Computed values

When SnCO$_2$Cl (C2/m, No. 12) is calculated with LDA, the calculated band gap is 2.3 eV.
We ran r2SCAN on D022 Ga$_3$Nb (-0.8% axial strain in the [001] direction) (remark: doubtful) and found that its resistivity at 300 K is 25 μΩ cm.
We ran r2SCAN on BiYSc6O12 (R-3, rhombohedral) (remark: without LO-TO splitting) and found that its top optical phonon is 631 cm⁻¹.
We ran r2SCAN on AgYOSe (R$\bar{3}$m, No. 166) and found that its lowest optical phonon at the zone centre (negative if imaginary) is 74.42 cm⁻¹.